{"compound": "3C-GaP", "system": "Mg_{Ga}–Si_{Ga}, charge 0, atom: Si with 4 P at 2.24 to 2.29 Å, part of the defect", "method": "HSE06 ΔSCF on r2SCAN geometries", "remark": "such values missed their lab check; one k-point can split like atoms by about 0.3 eV; the frozen core may make Si's shifts 10 to 20% too large", "Si 2p core-level binding energy shift relative to substitutional Si on the Ga site in charge state +1 [eV]": -0.34}
{"compound": "monoclinic-phase (001) HfO2 on top of a-SiO2", "system": "Si atom (bonded to 3 O at 1.62 to 1.64 Å and 1 Si at 2.32 Å; 1.4 Å from the defect's centre; 6.7 Å into the amorphous SiO2 from the other interface) at an O vacancy (charge 0; 6.2 Å into the amorphous SiO2 from the interface) in a stack", "method": "PBEsol ΔSCF on HSE06 geometries", "remark": "atoms' shifts narrowly missed their lab check; one small model of the interface; the frozen core made Si's shifts 12% too large in test molecules", "Si 2p binding energy shift with respect to the same atom without the defect [eV]": -0.70, "initial-state part of the defect-induced Si 2p BE shift (same atom, with vs. without the defect) [eV]": -0.32, "core-hole screening contribution to the Si 2p shift with respect to the same atom in the absence of the defect [eV]": -0.38}
{"compound": "Si4O5N2/Si(001) stack", "system": "Si atom (bonded to 4 Si at 2.37 to 2.43 Å; 2.9 Å from the defect's centre; 2.1 Å into the Si from the interface) at interstitial H (charge -1; 1.0 Å into the Si from the interface) in a stack", "method": "r2SCAN ΔSCF on HSE06 geometries", "remark": "atoms' shifts narrowly missed their lab check; one small model of the interface; a bond of the stack has broken; the frozen core made Si's shifts 12% too large in test molecules", "Si 2p binding energy shift with respect to the same atom without the defect [eV]": -0.48}
{"compound": "4H-SiC", "space_group": "P63mc", "system": "Ti on Si's site next to interstitial H, 4H polytype, charge +1, on the Si site with 4 C at 1.88 to 1.89 Å, atom: Si with 4 C at 1.84 to 1.98 Å and 1 Ti at 2.57 Å, 2.6 Å from the defect", "method": "HSE06 ΔSCF on r2SCAN geometries", "remark": "such values missed their lab check; the frozen core may make Si's shifts 10 to 20% too large", "Si 2p BE shift referenced to the same crystallographic site in the pristine host [eV]": 0.63, "Si 2p core-level binding energy shift relative to the average over Si sites in the perfect crystal [eV]": 0.64}
{"compound": "SiO2 on Si(001) (model 3)", "system": "Si atom (bonded to 1 N at 1.71 Å and 3 Si at 2.30 to 2.39 Å; bonded to the added N; 0.8 Å into the Si from the interface) at a Si dangling bond (backed by three Si, a centre of the Pb family) with added NH2 (charge 0; 0.1 Å into the amorphous SiO2 from the interface) in a stack", "method": "r2SCAN ΔSCF on HSE06 geometries", "remark": "atoms' shifts narrowly missed their lab check; one small model of the interface; the frozen core made Si's shifts 12% too large in test molecules", "ΔEB(Si 2p) referenced to the mean EB inside the Si without the defect [eV]": 0.28}
{"compound": "model 2 of an amorphous SiO2 film on amorphous InGaZnO4", "system": "Si atom (bonded to 3 O at 1.59 Å and 1 F at 1.64 Å; bonded to the added F; 1.7 Å into the amorphous SiO2 from the interface) at an O vacancy with added F (charge +1; 0.5 Å into the amorphous SiO2 from the interface) in a stack", "method": "PBEsol ΔSCF on HSE06 geometries", "remark": "atoms' shifts narrowly missed their lab check; one small model of the interface; includes a wider rearrangement of the stack; the frozen core made Si's shifts 12% too large in test molecules", "Si 2p binding energy shift with respect to the same atom without the defect [eV]": 0.95, "initial-state part of the defect-induced Si 2p BE shift (same atom, with vs. without the defect) [eV]": 0.77, "core-hole screening contribution to the Si 2p shift with respect to the same atom in the absence of the defect [eV]": 0.18}
{"compound": "SiO2 on a 4H-SiC(11-20) substrate", "system": "Si atom (bonded to 4 O at 1.62 to 1.86 Å; 2.3 Å from the defect's centre; 1.9 Å into the amorphous SiO2 from the interface) at an O vacancy (charge +2; 2.0 Å into the amorphous SiO2 from the interface) in a stack", "method": "HSE06 ΔSCF", "remark": "atoms' shifts narrowly missed their lab check; one small model of the interface; atoms move off their sites; the frozen core made Si's shifts 12% too large in test molecules; includes this model's interface dipole", "Si 2p core-level shift (CLS) referenced to the average binding energy inside the 4H-SiC with the defect absent [eV]": 4.29}
{"compound": "baddeleyite (ZrO2)", "system": "Cl_{O}–Si_{Zr}, charge -1, on the O site with 3 Zr at 2.05 to 2.16 Å, atom: Si with 3 O at 1.68 to 1.78 Å, part of the defect", "method": "HSE06 ΔSCF on r2SCAN geometries", "remark": "such values missed their lab check; the frozen core may make Si's shifts 10 to 20% too large", "Si 2p core-level binding energy shift relative to substitutional Si on the Zr site in charge state 0 [eV]": -1.93}
{"compound": "pseudomorphic Si0.75Ge0.25 on Si(001)", "system": "Si atom (bonded to 3 Si at 2.36 to 2.43 Å; 2.1 Å from the defect's centre; 7.5 Å into the Si from the other interface) at a Si vacancy (charge -2; 7.5 Å into the Si from the interface) in a stack", "method": "HSE06 ΔSCF", "remark": "atoms' shifts narrowly missed their lab check; one small model of the interface; the frozen core made Si's shifts 12% too large in test molecules", "Si 2p binding energy shift with respect to the same atom without the defect [eV]": -0.95}
{"compound": "amorphous Hf0.5Zr0.5O2 film on amorphous SiO2", "system": "Si atom (bonded to 3 O at 1.60 to 1.65 Å and 1 Si at 2.58 Å; 1.4 Å from the defect's centre; 3.4 Å into the amorphous SiO2 from the interface) at an O vacancy (charge 0; 3.1 Å into the amorphous SiO2 from the interface) in a stack", "method": "HSE06 ΔSCF", "remark": "atoms' shifts narrowly missed their lab check; one small model of the interface; the frozen core made Si's shifts 12% too large in test molecules", "Si 2p core-level shift with respect to the mean binding energy in the interior of a-SiO2 without the defect [eV]": -0.38}
{"compound": "zinc-blende InP", "space_group": "F-43m", "system": "Si on In's site next to a vacancy of P, charge 0, atom: Si with 3 P at 2.34 to 2.35 Å, part of the defect", "method": "r2SCAN ΔSCF", "remark": "such values missed their lab check; one k-point can split like atoms by about 0.3 eV; the frozen core may make Si's shifts 10 to 20% too large", "Si 2p core-level binding energy shift relative to substitutional Si on the In site in charge state +1 [eV]": -1.66, "initial-state contribution to the Si 2p core-level shift relative to substitutional Si on the In site in charge state +1 [eV]": -1.62, "Si 2p XPS shift due to final-state effects (referenced to silicon substituting for indium in the +1 charge state) [eV]": -0.04}
{"compound": "α-Al2O3", "space_group": "R-3c", "system": "Ga on Al's site next to Si on Al's site, charge -1, atom: Si with 6 O at 1.79 to 1.86 Å, part of the defect", "method": "r2SCAN ΔSCF", "remark": "such values missed their lab check; the frozen core may make Si's shifts 10 to 20% too large", "Si 2p core-level binding energy shift relative to substitutional Si on the Al site in charge state +1 [eV]": -1.10, "initial-state contribution to the Si 2p core-level shift relative to substitutional Si on the Al site in charge state +1 [eV]": -1.06, "Si 2p XPS shift due to final-state effects (referenced to silicon substituting for aluminum in the +1 charge state) [eV]": -0.04}
{"compound": "pseudomorphic Si0.5Ge0.5/Si(001)", "system": "Si atom (bonded to 2 Si at 2.36 Å and 1 Ge at 2.47 Å; 2.1 Å from the defect's centre; 0.7 Å into the Si from the interface) at a Ge vacancy (charge -1; spin moment 1 μB; 0.7 Å into the Si0.5Ge0.5 from the interface) in a stack", "method": "HSE06 ΔSCF", "remark": "atoms' shifts narrowly missed their lab check; one small model of the interface; the mean of any spin-split line; includes a wider rearrangement of the stack; atoms move off their sites; the frozen core made Si's shifts 12% too large in test molecules; includes this model's interface dipole", "Si 2p core-level shift relative to the mean binding energy inside defect-free Si0.5Ge0.5 [eV]": -0.86}
{"compound": "SiO2 film on Si3N4", "system": "Si atom (bonded to 1 O at 1.61 Å and 3 N at 1.69 to 1.82 Å; bonded to the added O; 2.3 Å into the amorphous Si3N4 from the interface) at interstitial O (charge -2; 2.6 Å into the amorphous Si3N4 from the interface) in a stack", "method": "PBEsol ΔSCF on HSE06 geometries", "remark": "atoms' shifts narrowly missed their lab check; one small model of the interface; the frozen core made Si's shifts 12% too large in test molecules", "Si 2p core-level shift with respect to the mean binding energy in the interior of a-Si3N4 without the defect [eV]": -0.46, "initial-state contribution to the Si 2p core-level shift relative to the mean line position inside defect-free amorphous Si3N4 [eV]": -0.65, "ΔBE(Si 2p), final-state component, w.r.t. avg. BE inside defect-free a-Si3N4 [eV]": 0.19}
{"compound": "(001) silicon with HfO2 over an interlayer of SiO2", "system": "Si atom (bonded to 3 O at 1.60 to 1.80 Å and 1 Hf at 3.02 Å; 1.2 Å from the defect's centre; 0.3 Å into the amorphous HfO2 from the SiO2/HfO2 interface nearest the channel's upper face) at an O vacancy (charge 0; 0.1 Å into the amorphous SiO2 from the SiO2/HfO2 interface nearest the channel's upper face) in a stack", "method": "PBEsol ΔSCF on HSE06 geometries", "remark": "atoms' shifts narrowly missed their lab check; one small model of the interface; a final state kept from drawing electrons into an empty level; the frozen core made Si's shifts 12% too large in test molecules", "Si 2p binding energy shift with respect to the same atom without the defect [eV]": -0.90, "initial-state part of the defect-induced Si 2p BE shift (same atom, with vs. without the defect) [eV]": -0.33, "core-hole screening contribution to the Si 2p shift with respect to the same atom in the absence of the defect [eV]": -0.57}
{"compound": "amorphous ZrO2 on amorphous SiO2", "system": "Si atom (bonded to 3 O at 1.61 to 1.65 Å and 1 Si at 2.58 Å; 1.4 Å from the defect's centre; 3.4 Å into the amorphous SiO2 from the interface) at an O vacancy (charge 0; 3.1 Å into the amorphous SiO2 from the interface) in a stack", "method": "r2SCAN ΔSCF on HSE06 geometries", "remark": "atoms' shifts narrowly missed their lab check; one small model of the interface; the frozen core made Si's shifts 12% too large in test molecules", "Si 2p core-level shift with respect to the mean binding energy in the interior of a-SiO2 without the defect [eV]": -0.45}